Al1 Cu3 O6 Y2 [C2/m] was studied in r²SCAN, where its hole effective mass (harmonic mean over directions) equals 2.543 m0.
Within HSEsol, NaCaCdSb [F-43m] (remark: doubtful: the gap is so narrow that the bands may be inverted) is found to have a hole effective mass (harmonic mean over directions) of 0.330 m0.